formula; symmetry; system; theory; result
monoclinic gallium sesquioxide; -; complex formed by lithium on the gallium site and silicon on the gallium site, charge 0, spin 1/2, on the Ga site with 4 O at a mean 1.84 Å and the Ga site with 4 O at a mean 1.84 Å, about C1 symmetry; HSE06; "total spin population on the Ga atoms -0.02 electrons; total spin population on the Li atoms 0.00 electrons; total spin population on the O atoms 1.02 electrons; total spin population on the Si atoms 0.00 electrons"
wurtzite GaN; P63mc; In on Ga's site next to a vacancy of Ga, charge 0, spin 3/2, about Cs symmetry; r2SCAN on HSE06 geometries; "total spin population on the Ga atoms -0.05 electrons; total spin population on the In atoms 0.00 electrons; total spin population on the N atoms 3.05 electrons"